crystal; symmetry; case; functional; remark; result
orthorhombic Fe6Co3Pt4Ni3; Cmmm; -; DFT (PBEsol); -; "density of states within about 0.4 eV of the Fermi level 0.933 states/eV per atom; spin polarisation near the Fermi level -33.76 %; largest spin moment on one atom 2.812 μB"
orthorhombic CaAu2Zn5; Immm; neutral C interstitial, 24-atom supercell; vdW-DF3-opt2; -; density of states within about 0.4 eV of the Fermi level 0.334 states/eV per atom
Sc3InC; R-3m; B substituting for C, 1 in 7; OFR2; -; density of states within about 0.4 eV of the Fermi level 0.465 states/eV per atom
hexagonal NbSe2 (niobium diselenide); P6_3/mmc; -; HSE06+D3(BJ); -; density of states within about 0.4 eV of the Fermi level 0.529 states/eV per atom
tetragonal YAlSn2; P4/mmm; neutral H interstitial, 32-atom supercell; rVV10; -; density of states within about 0.4 eV of the Fermi level 0.441 states/eV per atom
triclinic MnFe5; P1; -; r²SCAN-L; -; density of states within about 0.4 eV of the Fermi level 1.248 states/eV per atom
SnSb3; Pmm2; Si substituting for Sb (next to 2 Sb and 4 Sn), 1 in 24; DFT (PBEsol); doubtful: it relaxed to a cell whose proportions differ from the given one's by over 8%; density of states within about 0.4 eV of the Fermi level 0.479 states/eV per atom
PdGeTe; P213; neutral Ge-on-Pd antisite, 24-atom cell; r²SCAN+SOC; -; density of states within about 0.4 eV of the Fermi level 0.323 states/eV per atom